Computed values

* clean (001) face of HfO2 in the monoclinic phase, surface Hf atom (bonded to 5 O, and to O of the adsorbate; 0.9 Å below the adsorbate-free surface's top heavy atom; one of 2 alike) beside reacted EtOH (split into C2H5O (on Hf) and H (on O)), surface coverage 0.95 nm⁻²: PBEsol ΔSCF on r2SCAN+rVV10 geometries (remark: its lab check passed, but had no case like this; the surface is metastable, as it has a lower form; other products may be lower; less sure for a transition metal in a compound) core-level Hf 4f7/2 binding-energy shift (relative to the substrate's own line) 0.05 eV